First-principles data

K2MgTiTe4 (potassium magnesium titanium telluride) in I-42m, #121 by PBEsol => bulk modulus 20 GPa
K4CdAsP in R3m, #160 by PBEsol => bulk modulus 17 GPa
HfGe5N8 in F-43m by SevenNet-0 (machine-learned potential) => bulk modulus 227 GPa
Cd2Zn3Se2Te3 in R3m by Stillinger-Weber (force field) => bulk modulus 55 GPa
Mg4AuCu3 in P4/mmm by PBEsol => bulk modulus 81 GPa
CsMgBeBr5 (cesium magnesium beryllium bromide) in P1, #1 by PET-MAD-S 1.6 (machine-learned potential) => bulk modulus 9 GPa
RbKCd2P2 in P-3m1 by PBEsol => bulk modulus 33 GPa
KInO2 (potassium indium oxide) in P63/mmc, #194 by PBE0 => bulk modulus 100 GPa
Ba2RuTlO6 in Fm-3m by MACE-MPA-0 (machine-learned potential) (remark: not the ground state) => bulk modulus 110 GPa
Ta-Ni-Co compound TaNiCo in P63/mmc, #194 by PBEsol => bulk modulus 246 GPa
Cd2ZnS2Te in I-4m2 by SevenNet-l3i5 (machine-learned potential) => bulk modulus 50 GPa
Mg-Y-Pd-Au compound MgYPdAu in F-43m, #216 by r2SCAN => bulk modulus 94 GPa